monoclinic HfO2 (No. 14), vacancy on the O sublattice (V_O), O site in a shell of 4 Hf, mean radius 2.20 Å, charge states -1 and -2 with net moments of 1 μB and 2 μB respectively
functional: r²SCAN
remark: the spin is unsure; one charge would lose its carrier to a band; the host also self-traps holes; such energies were too low in their lab check
photon energy of vertical emission on hole capture at charge -2, if radiative: 4.16 eV